First-principles data

hybrid DFT (HSE06) run on GaN, magnesium on the gallium site paired with a missing gallium atom (MgGa–VGa), charge -1, spin 3/2, about C1 symmetry, nucleus: Ga with 4 N at 1.89 to 1.97 Å, 1.89 Å from the atom with the most spin (remark: the isotropic part lacks core polarization) finished: principal value of A(⁶⁹Ga) closest to zero = -35.0 MHz, middle principal value of A(⁶⁹Ga) by magnitude = -36.2 MHz, principal value of A(⁶⁹Ga) with the greatest magnitude = -36.9 MHz
hybrid DFT (HSE06) run on ZnGaInO₄ [P2/m], lithium on the zinc site paired with nitrogen on the oxygen site (LiZn–NO), Ga and Zn ordered in rows, charge +1, spin 1/2, on the O site with 2 Ga and 2 Zn at a mean 2.03 Å, about C1 symmetry, nucleus: Ga with 3 O at 1.82 to 1.84 Å and 1 N at 1.90 Å, 1.9 Å from the atom with the most spin (remark: this charge is never the stable one; the isotropic part lacks core polarization) finished: principal value of A(⁶⁹Ga) closest to zero = -51.4 MHz, middle principal value of A(⁶⁹Ga) by magnitude = -59.1 MHz, principal value of A(⁶⁹Ga) with the greatest magnitude = -60.3 MHz
hybrid DFT (HSE06) run on monoclinic Ga₂O₃, phosphorus on the oxygen site (PO), charge 0, spin 1/2, on the O site with 3 Ga at a mean 1.91 Å, about Cs symmetry, nucleus: Ga with 6 O at 1.94 to 2.08 Å, 4.51 Å from the atom with the most spin, mean of 2 alike (remark: this charge is never the stable one; the isotropic part lacks core polarization) finished: principal value of A(⁶⁹Ga) closest to zero = 16.2 MHz, middle principal value of A(⁶⁹Ga) by magnitude = 16.5 MHz, principal value of A(⁶⁹Ga) with the greatest magnitude = 21.9 MHz